DFT results

When an isolated sheet of Mo₂ReS₃Se₃ [Cm] (1-layer) is calculated with r²SCAN+D3(BJ), the cleavage energy is 0.43 J/m2.
We ran r²SCAN+rVV10 on an isolated sheet of Ti₃SnS₈ [P3̄m1] (N = 2 layers) and found that its cleavage energy is 0.33 J/m2.
We ran DFT-LDA on a sheet of WSSe [R3m] (4 layers) and found that its cleavage energy is 0.27 J/m2.
When an isolated sheet of Bi₂Te₂Se [R3̄m] (1-layer) is calculated with PBE+D3(BJ), the cleavage energy is 0.44 J/m2.
We ran DFT-LDA on an isolated sheet of GeSb₂Se₂Te₂ [R3m] (N = 2 layers) and found that its cleavage energy is 0.36 J/m2.
We ran PBE+D3(BJ) on an isolated sheet of 1T-HfS₂ (N = 4 layers) and found that its cleavage energy is 0.42 J/m2.
When an isolated sheet of 1T-TaS₂ (N = 4 layers) is calculated with PBE+D3(BJ), the cleavage energy is 0.61 J/m2.
We ran rev-vdW-DF2 on a sheet of C [R-3m] (5 layers) (remark: doubtful: the k-mesh, or the interpolation on it, may be too coarse) and found that its cleavage energy is 0.41 J/m2.